Simulation summary

| formula | symmetry | case | theory | triaxial modulus 3B (three times the bulk modulus) [GPa] |
|---|---|---|---|---|
| niobium trialuminide | No. 139 | D0₂₂ structure, hydrostatic tension | r2SCAN | 409 |